Task: estimate the r²SCAN result for monoclinic Rb₂TeO₃ [C2/m].
Answer: density ρ 4.10 g/cm³, ΔE vs. competing phases 11 meV per atom and cohesive energy 3.65 eV atom⁻¹

Task: estimate the r²SCAN+rVV10 result for orthorhombic BaLaCuS₃ [Pnma].
Answer: density ρ 5.13 g/cm³, ΔE vs. competing phases -56 meV per atom and cohesive energy 5.31 eV atom⁻¹

Q: What does HSE06 give for orthorhombic Ba₄MgTa₁₀O₃₀ [Imm2]?
A: The density ρ is 7.88 g/cm³ and the ΔE vs. competing phases is 23 meV per atom.

Task: estimate the r²SCAN result for rock-salt SrO [Fm-3m].
Answer: density ρ 5.01 g/cm³, ΔE vs. competing phases -831 meV per atom and cohesive energy 5.28 eV atom⁻¹
As measured, it has a density of 5.1 g/cm³ (rock-salt) and a cohesive energy of 5.2 eV per atom (atomization enthalpy at 298 K, from measured heats, thermochemical cycle).

Task: estimate the r²SCANh result for triclinic WFe₁₅P₆₄ [P1].
Answer: density ρ 4.40 g/cm³ and ΔE vs. competing phases 63 meV per atom

Q: What does r²SCAN+rVV10 give for monoclinic Bi₂₄OsTe₂₃Se₂₄ [Cm]?
A: The density ρ is 7.27 g/cm³, the ΔE vs. competing phases is 107 meV per atom, the cohesive energy is 2.89 eV atom⁻¹ and the Fermi-level density of states is 0.17 per eV per atom.

Task: estimate the r²SCAN+rVV10 result for orthorhombic CrSeBr [Pmmn].
Answer: density ρ 4.94 g/cm³, ΔE vs. competing phases 9 meV per atom and cohesive energy 3.59 eV atom⁻¹

Q: What does optB86b-vdW give for trigonal Pt₃Bi₄Te₂ [P31m]?
A: The density ρ is 11.65 g/cm³, the ΔE vs. competing phases is 19 meV per atom and the Fermi-level density of states is 0.42 per eV per atom.

Q: What does r²SCAN give for YSn2 [Cmcm]?
A: The density ρ is 6.85 g/cm³, the ΔE vs. competing phases is -20 meV per atom, the cohesive energy is 4.19 eV atom⁻¹ and the Fermi-level density of states is 0.39 per eV per atom.

Q: What does r²SCAN+D4 give for trigonal Sb₄SiTe₇ [P-3m1]?
A: The density ρ is 6.19 g/cm³ and the ΔE vs. competing phases is 66 meV per atom.

Task: estimate the r²SCAN+U+rVV10 result for monoclinic NiTeO₄ [P2₁/c].
Answer: density ρ 6.35 g/cm³ and ΔE vs. competing phases -54 meV per atom

Q: What does r²SCAN+rVV10 give for IrO2 [Pa-3]?
A: The density ρ is 12.88 g/cm³, the ΔE vs. competing phases is 63 meV per atom, the cohesive energy is 5.36 eV atom⁻¹ and the Fermi-level density of states is 0.52 per eV per atom.
Experiment gives IrO2 (tetragonal, P42/mnm) a density of 11.7 g/cm³ (298 K) and a cohesive energy of 4.6736 eV per atom (0 K).